First-principles data

r2SCAN+U+rVV10 predicts that CoSnNbO6 [Pnc2, #30] (spin polarisation off) has an atomic volume of 11 A^3/atom.

r2SCAN gives Sr3ZrSe5 [C2/c, #15] a D_calc of 4.50 g/cm³, a ΔE vs. competing phases of 59 meV per atom and an energy of cohesion of 4.69 eV per atom.

r2SCAN gives Ni3CrTh8Si2O14 [Amm2, #38] (remark: the magnetic order is undecided) a max. atomic moment of 2.74 μ_B, a magnetisation μ0M of 0.11 T, a magnitude of the spin polarization at the Fermi level of 6 % and a lowest energy among non-FM spin configurations, referenced to FM of 0.0 meV per magnetic atom.

r2SCAN predicts that Nb4Ge3 [P63/mcm] has a D_calc of 8.41 g/cm³, a ΔE vs. competing phases of 49 meV per atom, an energy of cohesion of 5.80 eV per atom and a DOS at EF of 0.45 per eV per atom.